DFT results

With PBEsol+DMFT, we obtain for Co4Ga [I4/m] (-3.6% biaxial strain in the (001) plane) a calculated band gap of 0.00 eV.
With PBEsol, we obtain for Ca3SeO6 [R-3, #148] (remark: without LO-TO splitting) a highest zone-center phonon frequency of 719 cm⁻¹.
With optB88-vdW, we obtain for an isolated sheet of ordered W0.5Mo0.5S1.5Te0.5 (in-plane strain: +1.6%, biaxial) (remark: doubtful) an electron affinity of 4.95 eV.
Calculations on Cu3Zr5 [P4/mmm, #123] with r2SCAN yield a volume of 18.8 Å³ per atom.
With PBEsol, we obtain for AuY4AsSe2 [P-1, #2] a density of states within about 0.4 eV of the Fermi level of 0.507 states/eV per atom and an energy relative to the P2/m order of -9.070 meV/atom.
With EV93, we obtain for epsilon-molybdenum(VI) oxide (strained +4.5% in shear between [100] and [010]) a median energy of the optical transitions of 5.408 eV.
With PBEsol, we obtain for Ir2Au3PtFe2 [Pmmm, #47] (-1.6% biaxial strain parallel to (010)) a net magnetic moment of 1.05 μB per atom.
With SevenNet-l3i5 (machine-learned potential), we obtain for TiMgBr6 [R-3, #148] a formation energy of -1.30 eV per atom.